compound  system  theory  remark  result
AlN(0001) with H2O adsorbed on a quarter of the first-layer Al atoms and OH on all the others  N atom (in NH4, which has no bond to the surface; bonded to 4 H; donating 3 H bonds to O) of reacted NH3 (turned into NH4 (with H from the slab, with no bond to the surface)), coverage 1.00 per nm²  r2SCAN ΔSCF on r2SCAN+rVV10 geometries  its lab check passed, but had no case like this; the slab has an unscreened polarization field; the surface is metastable, as it has a lower form; the slab's own field lowers the top's lines by roughly 0.55 eV against the substrate's; other products may be lower  core-level N 1s binding energy (from the vacuum level of the adsorbate-free surface, calibrated to one measured line) 406.02 eV; core-level N 1s binding-energy shift (relative to the substrate's own line) 4.23 eV; initial-state part of the N 1s shift (relative to the substrate's own line) 2.29 eV
2×1-reconstructed clean Ge(001)  reaction Si3H8(g) → Si3H7* + H* (dissociative adsorption) at neighbouring atoms of two dimers in one row (bare Ge and bare Ge), 2.56 nm² cell  r2SCAN+rVV10  -  length of the new Si-Ge bond in the product 2.39 Å; length of the new H-Ge bond in the product 1.55 Å